{"formula": "Cu2NiO5Si", "sg": "C2/m, no. 12", "case": "300 K", "xc": "r2SCAN+U", "frequency below which heat is carried in 100 nm grains (50%) [cm-1]": 70, "frequency below which heat is carried in 100 nm grains (90%) [cm-1]": 232}
{"formula": "SrMg3Si2", "sg": "C2/m", "case": "at 300 K", "xc": "r2SCAN", "frequency below which heat is carried in 100 nm grains (50%) [cm-1]": 58, "frequency below which heat is carried in 100 nm grains (90%) [cm-1]": 174}
{"formula": "HgCd2S3 (mercury cadmium sulfide)", "sg": "Cmc2_1, no. 36", "case": "300 K", "xc": "r2SCAN+rVV10", "frequency below which heat is carried in 100 nm grains (50%) [cm-1]": 48, "frequency below which heat is carried in 100 nm grains (90%) [cm-1]": 107}
{"formula": "La3PdO6 (lanthanum palladium oxide)", "sg": "R-3, no. 148", "case": "600 K", "xc": "r2SCAN", "frequency below which heat is carried in 100 nm grains (50%) [cm-1]": 54, "frequency below which heat is carried in 100 nm grains (90%) [cm-1]": 162}
{"formula": "SrNiCoF6 (strontium nickel cobalt fluoride)", "sg": "P-31c, no. 163", "case": "300 K", "xc": "r2SCAN+U", "frequency below which heat is carried in 100 nm grains (50%) [cm-1]": 61, "frequency below which heat is carried in 100 nm grains (90%) [cm-1]": 153}
{"formula": "NiGa2S4", "sg": "P-3m1", "case": "at 600 K", "xc": "r2SCAN+rVV10", "frequency below which heat is carried in 100 nm grains (50%) [cm-1]": 84, "frequency below which heat is carried in 100 nm grains (90%) [cm-1]": 136}
{"formula": "K4BeP2 (potassium beryllium phosphide)", "sg": "R-3m, no. 166", "case": "300 K", "xc": "r2SCAN+rVV10", "frequency below which heat is carried in 100 nm grains (50%) [cm-1]": 52, "frequency below which heat is carried in 100 nm grains (90%) [cm-1]": 119}
{"formula": "Ca3AlP3", "sg": "Cmce", "case": "at 300 K", "xc": "r2SCAN", "frequency below which heat is carried in 100 nm grains (50%) [cm-1]": 66, "frequency below which heat is carried in 100 nm grains (90%) [cm-1]": 174}
{"formula": "CuMgCr4Se8 (copper magnesium chromium selenide)", "sg": "F-43m, no. 216", "case": "300 K", "xc": "r2SCAN", "frequency below which heat is carried in 100 nm grains (50%) [cm-1]": 54, "frequency below which heat is carried in 100 nm grains (90%) [cm-1]": 117}
{"formula": "ordered W0.5Mo0.5S2", "sg": "P-3m1, no. 164", "case": "300 K", "xc": "r2SCAN+rVV10", "frequency below which heat is carried in 100 nm grains (50%) [cm-1]": 117, "frequency below which heat is carried in 100 nm grains (90%) [cm-1]": 173}
{"formula": "intermetallic TiFeRuSn", "sg": "F-43m, no. 216", "case": "300 K", "xc": "r2SCAN", "frequency below which heat is carried in 100 nm grains (50%) [cm-1]": 111, "frequency below which heat is carried in 100 nm grains (90%) [cm-1]": 241}
{"formula": "B6Co21Ge2", "sg": "Fm-3m, no. 225", "case": "300 K", "xc": "r2SCAN", "frequency below which heat is carried in 100 nm grains (50%) [cm-1]": 76, "frequency below which heat is carried in 100 nm grains (90%) [cm-1]": 212}
{"formula": "Ba2CuScO4 (barium copper scandium oxide)", "sg": "P4/mmm, no. 123", "case": "300 K", "xc": "r2SCAN", "frequency below which heat is carried in 100 nm grains (50%) [cm-1]": 109, "frequency below which heat is carried in 100 nm grains (90%) [cm-1]": 356}
{"formula": "Sr2PtRuO6 (strontium platinum ruthenium oxide)", "sg": "C2/m, no. 12", "case": "300 K", "xc": "r2SCAN", "frequency below which heat is carried in 100 nm grains (50%) [cm-1]": 68, "frequency below which heat is carried in 100 nm grains (90%) [cm-1]": 189}
{"formula": "AsDySe", "sg": "Pnma, no. 62", "case": "300 K", "xc": "r2SCAN", "frequency below which heat is carried in 100 nm grains (50%) [cm-1]": 87, "frequency below which heat is carried in 100 nm grains (90%) [cm-1]": 153}
{"formula": "CuGaSSe", "sg": "I2_12_12_1, no. 24", "case": "600 K", "xc": "r2SCAN", "frequency below which heat is carried in 100 nm grains (50%) [cm-1]": 46, "frequency below which heat is carried in 100 nm grains (90%) [cm-1]": 87}